We ran rev-vdW-DF2 on Nb substituting for one Rh atom at a depth of 4.0 Å in Rh(110) and found that its signed vertical distance of Nb above the clean slab's top atoms is -3.89 Å, its Δr(Nb) relative to the lattice site is 0.06 Å, its d_min(Nb–Rh) is 2.67 Å, its atoms-in-molecules (AIM) charge of niobium is 1.41 e and its maximum relaxation distance of any host atom is 0.09 Å.